Crystal	Space group	Functional	Result
MnTeSe	F-43m	r2SCAN	Se 4p orbital occupancy per atom 4.6; centre of gravity of the occupied Se 4p states with respect to the Fermi energy -3.18 eV
TaNbGe	Pnma	r2SCAN	average Bader volume per Ta atom 16.4 Å3; average Bader volume per Nb atom 16.1 Å3; average Bader volume per Ge atom 18.6 Å3
SrMnOS	Cmc21	r2SCAN shifted to the HSE06 gap	photon energy hν at the 1 per micron onset of direct absorption 3.87 eV; calculated excess of the optical onset over the energy gap 0.22 eV; photon energy hν at the 10 per micron onset of direct absorption 4.12 eV; α_direct at λ = 589 nm 0.00 per μm; ideal solar cell efficiency η (thickness L = 0.5 μm, direct absorption) 0.2 %
ZrNiAl-type LaPtSn	-	r2SCAN	La 5d projected DOS at the Fermi level (states/eV per La atom) 0.32; La 4f projected DOS at the Fermi level (states/eV per La atom) 0.034; Pt 5d projected DOS at the Fermi level (states/eV per Pt atom) 0.12; Sn 5s projected DOS at the Fermi level (states/eV per Sn atom) 0.040; Sn 5p projected DOS at the Fermi level (states/eV per Sn atom) 0.14
IrP2O7	P-1	HSE06	calculated VBM–CBM gap 1.8 eV
ScZr2Ge2	P4/mbm	r2SCAN	real part of the dielectric constant at a wavelength of 633 nm 8.0; imaginary dielectric function ε2(633 nm) 17
C26H36N2O6P2	P-1	r2SCAN+rVV10	closest C–H contact distance 1.08 angstrom; shortest C–C distance 1.39 angstrom; closest C–O contact distance 1.45 angstrom; closest C–N contact distance 1.46 angstrom; closest P–O contact distance 1.47 angstrom
Ta3SiC	Cmcm	r2SCAN	mean interband ε″ (800–2500 nm) 39